{"formula": "Ge1 N8 Si2 Sn2 Zr1", "sg": "Pm, No. 6", "xc": "PBE", "remark": "doubtful: the cell and its end members may not have kept one structure", "mixing energy relative to Sn₃GeSi₂N₈ and Zr₃GeSi₂N₈ in the Pm structure [meV atom⁻¹]": -7.139}
{"formula": "Ga1 In1 Te2", "sg": "R-3m, No. 166", "case": "gallium-site zinc, site fraction 1/7", "xc": "PBEsol", "unit-cell parameter a [Å]": 4.233, "cell length c [Å]": 20.63, "avg. dopant–NN distance (6 neighbors) [Å]": 2.882, "volume change per atom [%]": -0.654}